Compound & Space group & System & Method & Remark & Result \\
\hline
BN & - & film, in (110) orientation,, thickness ≈ 9 Å, In substituted for the outermost B & LDA & - & near-Fermi-level density of states (DOS, window half-width ≈ 0.2 eV) 0.234 states/eV per atom \\
MoSi2-type Zr2Pd & #139 & - & r2SCAN & - & near-Fermi-level density of states (DOS, window half-width ≈ 0.2 eV) 0.603 states/eV per atom; average band velocity magnitude at EF 4.724 10⁵ m/s \\
trigonal Nb2CN & #156 & - & PBE & - & near-Fermi-level density of states (DOS, window half-width ≈ 0.2 eV) 0.678 states/eV per atom \\
cubic MoNiSi (110) surface & #216 & slab thickness = 9.9 Å & PBE+rVV10L & - & near-Fermi-level density of states (DOS, window half-width ≈ 0.2 eV) 1.081 states/eV per atom; spin polarization near EF 43.94 %; largest single-site spin moment (m_max) 0.948 μB \\
rhombohedral TiNiSi4 (11-20) surface & #166 & slab thickness = 5.5 Å & PBE & - & near-Fermi-level density of states (DOS, window half-width ≈ 0.2 eV) 0.586 states/eV per atom \\
cubic Au (110) surface & #229 & slab thickness = 6.9 Å & PBE & - & near-Fermi-level density of states (DOS, window half-width ≈ 0.2 eV) 0.295 states/eV per atom \\
MnP-type PdSi & Pnma & (100) surface, 5.5 Å film & rev-vdW-DF2 & - & near-Fermi-level density of states (DOS, window half-width ≈ 0.2 eV) 0.515 states/eV per atom \\
TiSSe & P3m1 & sheet, 3 layers & LDA & - & near-Fermi-level density of states (DOS, window half-width ≈ 0.2 eV) 0.254 states/eV per atom \\
tetragonal FePt2Hg & #123 & - & r2SCAN & - & near-Fermi-level density of states (DOS, window half-width ≈ 0.2 eV) 0.541 states/eV per atom; average band velocity magnitude at EF 4.723 10⁵ m/s; spin polarization near EF -58.82 %; largest single-site spin moment (m_max) 3.466 μB \\
α-ZrSi & Pnma & (100) surface, 10.5 Å film & PBE & - & near-Fermi-level density of states (DOS, window half-width ≈ 0.2 eV) 0.558 states/eV per atom \\
GeC & Imm2 & sheet, 2 layers & rev-vdW-DF2 & doubtful & near-Fermi-level density of states (DOS, window half-width ≈ 0.2 eV) 0.303 states/eV per atom \\
orthorhombic LaAu (010) surface & #63 & slab thickness = 22.7 Å & LDA & - & near-Fermi-level density of states (DOS, window half-width ≈ 0.2 eV) 0.877 states/eV per atom \\
rhombohedral Co2PtNi2 (11-20) surface & #160 & slab thickness = 3.9 Å & PBEsol & - & near-Fermi-level density of states (DOS, window half-width ≈ 0.2 eV) 1.409 states/eV per atom; spin polarization near EF -68.46 %; largest single-site spin moment (m_max) 1.959 μB \\
RuRhAl2 & - & film, in (110) orientation,, thickness ≈ 10 Å, Si substituted for the outermost Al & PBEsol & - & near-Fermi-level density of states (DOS, window half-width ≈ 0.2 eV) 0.456 states/eV per atom \\
ScS & - & (110) film, about 11 Å thick & optB88-vdW & - & near-Fermi-level density of states (DOS, window half-width ≈ 0.2 eV) 0.511 states/eV per atom \\
PtAu & R-3m & (11-20) surface, 4.2 Å film & PBEsol & - & near-Fermi-level density of states (DOS, window half-width ≈ 0.2 eV) 1.304 states/eV per atom \\